Calculated properties

Formula  Space group  Case  Method  Remark  net magnetic moment of the simulation cell (spin only) [μ_B]  Maximum spin magnetic moment on a single atom [μ_B]
Si7Ge  P-43m  As substituting for Ge, 1 in 4  PW91  doubtful  0.347  0.009